Formula  Case  Theory  Remark  (+2/+1) charge transition level above the VBM of amorphous Y2O3 [eV]
a-Y2O3/a-SiO2 interface with a nearby oxygen vacancy  5.6 Å from interface 1 in a-SiO2, coordinated by 2 Si  HISS  one site in one model; a metastable level in HSE06; includes a wider rearrangement of the stack; an unsure charge correction; the same calculation in HSE06 missed its lab check  3.10